DFT results

Zr$_2$HfN$_3$ (Cm) (-1.2% uniaxial strain along [001]) was studied in DFT (PBEsol), where its density of states within about 0.4 eV of the Fermi energy equals 0.248 states/eV per atom, its ΔE vs. the undeformed cell equals 1.979 meV atom⁻¹ and its applied uniaxial stress (σ > 0 for tension) equals -4.530 GPa.